We ran HSE06+D3 on Sr5Bi2S8 [C2/m] and found that its computed minimum direct energy gap is 2.93 eV, its bandgap calculated with spin–orbit coupling (SOC) is 2.18 eV, its theoretical density is 4.62 g cm⁻³ and its energy relative to the most stable decomposition products is 45 meV/atom.
We ran HSE06 on Rb2Sb4O11 [C2/m] and found that its computed minimum direct energy gap is 3.91 eV.